Computed values

Calculations on chalcopyrite CuAlSe2 in I-42d (+1.5% biaxial strain in the (001) plane) with PBE yield a strain energy E$_s$ of 2.112 meV per atom and a mean in-plane stress (negative in compression) of 1.091 GPa.
Calculations on MnFe4Co3 in Pm (-1.5% uniaxial strain along [001], other dimensions held) with PBE yield a D(E) averaged from about 0.2 eV below to about 0.2 eV above E$_F$ of 0.897 states/eV per atom, a spin polarization P close to the Fermi level of 4.13 % and a max. atomic spin moment m$_s$ of 2.556 μB.